DFT results

## CsVO3 (space group Pbcm)
r2SCAN+rVV10 results
bulk modulus: 30 GPa
experiment: bulk modulus 62.9 GPa (single crystal, isothermal, linear P-V fit, single-crystal XRD)